Computed values

According to PBE0-D3(BJ)/SMD//B3LYP-D4, the aqueous oxidation of the Si-H bond of SiH(OH)2-H by H2O2 (3 further explicit waters, etchant at 1 mol/L, a second alternative to the lowest path found, multistep oxidation) (remark: this method missed its lab check) has an overall free-energy barrier ΔG‡ (25 °C, largest climb from the reactants or any earlier minimum) of 104.1 kJ mol⁻¹.
According to r2SCAN+rVV10, the reaction N2H4(g) → N2H3* + H* (dissociative adsorption; N2H3 goes to the Al adatom and H to the N rest atom) at an adatom and the nearest rest atom (bare Al and bare N) on clean AlN(000-1) with a 2×2 Al-adatom reconstruction (surface cell area 1.00 nm²) has a Bader charge on the reacting Al atom in the transition state of 2.43 e and a Bader charge on the reacting H atom in the transition state of 0.47 e.
According to DFT-r2SCAN, Mn substituting for Si at the (113) twin boundary in C54 TiSi2 (substituting for Si 1.8 Å from the boundary plane, one solute atom per 0.72 nm², with a the shortest axis and c the longest) (remark: not checked against measurements) has a bulk-to-segregation-site energy difference for the solute, substitutional in bulk TiSi2 as reference (negative = exothermic segregation) of -0.74 eV.
According to PW6B95-D3(BJ)//ωB97X-D3(BJ), the gas-phase abstraction Sc(Me-amd)3 + CH3 → Sc(CH3NC(CH2)NCH3)(Me-amd)2 + CH4 (Me-amd: N,N'-dimethylacetamidinate) (remark: the same calculation in ωB97M-V missed its lab check on transition metals' reaction enthalpies) has a molar reaction enthalpy Δ_rH at T = 298 K of -40.3 kJ mol⁻¹.
At the r2SCAN ΔSCF on r2SCAN+rVV10 geometries level, an N atom (in C6H16N2Zr; bonded to 2 C and Zr; accepting an H bond from O; one of 2 alike) of the adsorbed product of the step O-H* + O-Zr(NEtMe)3* → (O)2Zr(NEtMe)2* + HNEtMe (earlier: Zr(NEtMe)4 binds at O-H and loses NEtMe as HNEtMe) on hydroxylated hexagonal La2O3(0001) (10.0 OH/nm²) (coverage = 0.83/nm2) (remark: not checked against measurements; one of several forms of this termination; the surface is metastable, as it has a lower form; the product may have lower forms; a little less sure, as it converged slowly) shows a N 1s binding energy minus that of N bonded to 2 C and Zr in gas-phase Zr(NEtMe)4 of -1.88 eV and a final-state (screening) part of the N 1s shift (relative to N bonded to 2 C and Zr in gaseous Zr(NEtMe)4) of -0.69 eV.
According to RPBE on r2SCAN geometries, vanadium on the aluminum site in tetragonal Ru2Al3 (space group I4/mmm) (most stable of the symmetry-inequivalent sites) (remark: not checked against measurements) has a heat of solution of vanadium (references: bulk V and bulk Al) of 0.44 eV.
According to HSE06 (partly with r2SCAN force constants) + T-matrix and Boltzmann transport, interstitial Mg in BN (space group F-43m) (neutral, 1e20 defects/cm³) (remark: the same calculation in r2SCAN missed its lab check; from a small supercell, whose images affect the defect strongly) has a mean phonon relaxation rate due to defect scattering at 3 THz of 1.5 ns⁻¹, a mean phonon relaxation rate due to defect scattering at 4 THz of 6.1 ns⁻¹, a mean phonon relaxation rate due to defect scattering at 6 THz of 100 ns⁻¹, a mean phonon relaxation rate due to defect scattering at 8 THz of 350 ns⁻¹, a mean phonon relaxation rate due to defect scattering at 12 THz of 200 ns⁻¹ and a mean phonon relaxation rate due to defect scattering at 16 THz of 230 ns⁻¹.
According to DFT-r2SCAN, the 10 O atoms (those within 4 Å of the defect) at an O vacancy holding one H (charge +1; as H on metal; the missing O was bonded to 2 In and 2 Zn; nearest metals Zn at 1.9 Å, Zn at 2.2 Å, In at 2.4 Å, In at 2.4 Å and Zn at 3.1 Å) in a-InZnO (In:Zn = 1:3) (remark: not checked against measurements; a learned potential made the glass; without the cell's charged background, about 0.2 eV higher per unit of positive charge) has an average O 1s XPS binding-energy shift (initial-state approximation, referenced to the same atoms without the defect) of 0.18 eV.
At the PBEsol ΔSCF on HSE06 geometries level, an Al atom (bonded to 4 O at 1.74 to 1.80 Å; 4.0 Å from the defect's centre; 4.9 Å into the amorphous Al2O3 from the interface) at an O vacancy with added H (charge +3; 4.7 Å into the amorphous Al2O3 from the interface) in a stack of amorphous Al2O3 on amorphous In3GaZn2O8 (remark: atoms' shifts narrowly missed their lab check; one small model of the interface; includes a wider rearrangement of the stack; atoms move off their sites; the passivant doesn't stay bonded at the defect; the frozen core made Al's shifts 12% off in test molecules) shows a ΔE_B(Al 2p) relative to the same atom in the defect-free system of 1.19 eV, an initial-state component of the Al 2p CLS vs. the same atom in the defect-free cell of 1.15 eV and a core-hole screening contribution to the Al 2p shift with respect to the same atom in the absence of the defect of 0.04 eV.
According to r2SCAN+rVV10, the band of the O-H stretch of hydrogen-bonded OH bonded to two Al (the lower in wavenumber of 2 such; one mode per cell) at the reacting site before the step O-H* + O-HfCl3* → (O)2HfCl2* + HCl (earlier: HfCl4 binds at O-H and loses Cl as HCl) on hydroxylated alpha-Al2O3 (0001) carrying 15.3 × 10¹⁴ bridging OH/cm² (1.4 nm² supercell) (remark: such values missed their lab check in r2SCAN+rVV10) has a harmonic wavenumber of 3608 cm⁻¹ and a harmonic wavenumber with deuterium substituted for hydrogen of 2627 cm⁻¹.
According to ωB97M-V/SMD//B3LYP-D4, the first intermediate in the aqueous cleavage of the B-O bond of B(OH)2-OSi(OH)3 (a cluster model of borosilicate glass) by acid hydrolysis with H3O⁺ (2 further explicit waters, etchant at 1 mol/L, associative path; at this point: adduct) has a B–O(leaving group) Wiberg bond index of 0.84, a charge of the central B in Knizia's intrinsic atomic orbital scheme of 0.93 e and an intrinsic atomic orbital (IAO) charge of the departing oxygen of -0.89 e.
At the rev-vdW-DF2 level, the reaction RhCp(CO)2(g) + 11/8 O2(g) → Rh(s) + 3/4 CpH(g) + 5/4 CO2(g) + 2 CO(g) + 1/4 H2O(g) (remark: this method missed its lab check, putting depositions too far uphill) shows a ΔE_el for the reaction of -4.34 eV, a reaction free energy ΔG(T = 200 °C, p_i = 1 bar for each gas) of -5.64 eV, a reaction free energy ΔG(T = 300 °C, p_i = 1 bar for each gas) of -5.89 eV and a reaction free energy ΔG(T = 400 °C, p_i = 1 bar for each gas) of -6.14 eV.